Within r2SCAN, Sr2AgGa [P21/m] is found to have a real part of the dielectric function at 633 nm of -5.0 and an imaginary part of the dielectric function at 633 nm of 9.7.

Au1 Ru1 Sc2 [P4/mmm] was studied in r2SCAN, where its real part of the dielectric function at 633 nm equals -1.5 and its imaginary part of the dielectric function at 633 nm equals 14.

Within r2SCAN, NbVW2 [Immm] is found to have a real part of the dielectric function at 633 nm of -4.1 and an imaginary part of the dielectric function at 633 nm of 25.

Within r2SCAN, MgRhBi [F-43m] is found to have a real part of the dielectric function at 633 nm of -2.7 and an imaginary part of the dielectric function at 633 nm of 10.